Calculated properties

AlN (aluminum nitride), B_i, net charge +3 e by HSE06 (partly with r2SCAN force constants) + T-matrix (remark: not checked against measurements; the defect's scattering is probably a little low; a weak resonance can come from the cell's size; from a small supercell, whose images affect the defect strongly) -> phonon-scattering resonance frequency f_res 5.0 THz